First-principles data

dried non-crystalline SiO2 featuring exposed, strained Si sites and free OH groups at an areal density of 1.4 nm⁻², reaction [C6H5N]H* + HfCl4 → [C6H5N]HfCl3* + HCl at a full inhibitor layer of aniline (bound by aniline → C6H6N* + H*; 1.4 per nm²), 1.45 nm² cell
functional: r²SCAN+rVV10
remark: not checked against measurements; one patch of a glass that a learned potential made; the slab has a lower form
reaction energy from the separated reactants to the separated products: 0.24 eV

amorphous Ga-Zn oxide (Ga:Zn = 1:5), O atom (bonded to 4 Zn; 3.24 Å from the defect) at interstitial H (charge -1; as a hydroxyl; nearest metals Zn at 2.3 Å, Zn at 2.4 Å, Ga at 2.5 Å, Zn at 2.5 Å and Zn at 2.6 Å)
functional: r2SCAN
remark: not checked against measurements; a learned potential made the glass; it may ionize in a larger cell; metals trap two of the electrons, and in HSE06 such forms are almost never as stable as charge +1; includes a lasting rearrangement of the glass; without the cell's charged background, about 0.2 eV higher per unit of positive charge; with the core hole its sign may differ
O 1s XPS binding energy shift (initial-state approximation) referenced to the mean of all O sites in the defect-free film: 0.14 eV
initial-state chemical shift of the O 1s XPS binding energy from the same atom's defect-free value: -0.23 eV

amorphous InGaZnO4 with a low mass density of 5.53 g cm⁻³, Ga atom (bonded to 5 O; 3.87 Å from the defect) at an O vacancy holding one H (charge -1; as H on metal; the missing O was bonded to 1 In, 1 Ga and 2 Zn; nearest metals Zn at 1.9 Å, Ga at 1.9 Å, In at 2.3 Å, Zn at 2.4 Å and Ga at 3.5 Å)
functional: r2SCAN
remark: such values missed their lab check; a learned potential made the glass; it may ionize in a larger cell; metals trap two of the electrons, and in HSE06 such forms are almost never as stable as charge +1; the sign means little, as η is near 1
C_Q (e²qQ/h) of ⁷¹Ga: 14.8 MHz
electric-field-gradient (EFG) asymmetry η: 0.91

Hf(OEt)4 adsorbed on Ru(0001), with a quarter layer of O in hcp hollows (2×2), coverage 0.57 per nm², intact
functional: r²SCAN+rVV10
surface deformation energy: 0.37 eV
E_def(adsorbate): 1.86 eV
interaction energy of the strained adsorbate and surface in the distortion/interaction analysis: -5.47 eV
ΔE_c,nl on adsorption (nonlocal dispersion term): -1.36 eV

gas-phase dissociation Mo(O)Et → MoO + C2H5
functional: r²SCAN-D4//ωB97X-D3(BJ)
remark: not checked against measurements
ΔE_diss(0 K): 2.56 eV

amorphous oxide with a metal composition of In:Ga:Zn = 1:2:1, O atom (bonded to 4 In at 2.11 to 2.50 Å), defect-free, quenched sample 4
functional: r²SCAN with semicore states
remark: such values missed their lab check; a learned potential made the glass
¹⁷O C_Q: 2.25 MHz

amorphous oxide with a metal composition of In:Ga:Zn = 3:1:1, O atom (neighbours In at 2.12 Å (which has 6 O), In at 2.14 Å (6 O), In at 2.18 Å (5 O), In at 2.28 Å (4 O); 3.66 Å from the defect) at an O vacancy (charge 0; the missing O was bonded to 3 In; nearest metals In at 1.7 Å, In at 2.0 Å, In at 2.6 Å, Zn at 3.3 Å and In at 3.6 Å)
functional: LAK with a full core hole on r²SCAN geometries
remark: such values missed their lab check; a learned potential made the glass
O K-edge absorption onset shift relative to the same atom without the defect: -0.09 eV
O K-edge XAS centroid shift vs. the same atom in the defect-free structure: 0.02 eV

bilayer of WSSe (S-W-Se from the bottom) on MoSe2 in AbA AcA stacking, sites lettered from the bottom, anions in capitals, strained to a common lattice
functional: rev-vdW-DF2
remark: not checked against measurements; sensitive to the choice of valence shells
stacking energy relative to AbA BaB: 72.71 meV per unit cell
interlayer distance between facing atomic planes: 3.675 Å